Task: estimate the r²SCAN+rVV10 result for a C atom (in C4H10Ga; bonded to 2 H, C and Ga; C-C 1.53 Å, C-Ga 1.98 Å) of the adsorbed product of the step O-H* + GaEt3 → O-GaEt2* + C2H6 on hydroxylated bixbyite In2O3(111), with 3.4 bridging OH per nm² (coverage 0.56 per nm²) (remark: the product may have lower forms).
Answer: shortest bond length C-H 1.09 Å, longest bond length C-H 1.10 Å and height above the adsorbate-free surface's top heavy atom 2.4 Å

Task: estimate the r²SCAN+rVV10 result for a C atom (in C3H9Si; bonded to 3 H and Si, and to Ta of the surface; one of 2 alike) of reacted SiMe3Cl (split into C3H9Si (on Ta) and Cl (on Ta)) on pristine tantalum (110) substrate (coverage = 0.81/nm2) (remark: other products may be lower).
Answer: shortest bond length C-H 1.09 Å, longest bond length C-H 1.12 Å, bond length C-Si 1.93 Å, bond length C-Ta (to the surface) 2.67 Å and height above the adsorbate-free surface's top heavy atom 2.8 Å